Simulation summary

| Compound | System | Functional | Remark | Layer-averaged bond length for cation layer 1 (layer 1 outermost, both faces averaged) [angstrom] | Layer-averaged bond length for cation layer 2 (layer 1 outermost, both faces averaged) [angstrom] | Layer-averaged bond length for cation layer 3 (layer 1 outermost, both faces averaged) [angstrom] | Layer-averaged bond length for cation layer 4 (layer 1 outermost, both faces averaged) [angstrom] |
|---|---|---|---|---|---|---|---|
| unsupported (112) nanosheet comprising 8 cationic layers of t-ZrO2 (P42/nmc) | indexed with a = 3.6 Å, b = 3.6 Å, c = 5.2 Å, coverage of 1 HF per 37 Å² on each surface | r²SCAN+rVV10 | not checked against measurements; it may have no barrier to the lower form; only metastable | 2.079 | 2.118 | 2.181 | 2.150 |